Computed values

Crystal; Space group; System; Theory; Remark; Surface energy [J/m2]
antifluorite rubidium oxide(110) slab; -; 14.2 Å thin film; PBEsol; -; 0.27
Cr1 Ga3 Ti4(100) slab; I4/mmm, tetragonal; 8.5 Å thin film; HSE06; doubtful: it includes the strain energy of another functional's geometry; 1.96
Mg1 N1 Ni1(110) slab; P4/mmm, tetragonal; 11.0 Å thin film; r²SCAN; doubtful; 0.90
Cu1 F6 Ni1(11-20) slab; R-3, rhombohedral; 9.7 Å thin film; PET-OMat-S (machine-learned potential); -; 0.52